DFT results

[rev-vdW-DF2] SiI2N(C(CH3)(NCH(CH3)2))(CH(CH3)2) on a CoSi2(110) surface with Co and Si atoms in its terminating layer: shortest adsorbate-to-substrate N–Si bond distance = 1.95 Å, shortest adsorbate-to-substrate Si–Co bond distance = 2.17 Å, shortest Si_ads–Si_surf distance = 2.85 Å, shortest adsorbate-to-substrate I–Co bond distance = 2.63 Å, longest intra-adsorbate C-C bond length = 1.53 Å, longest C-N bond length in the adsorbate = 1.50 Å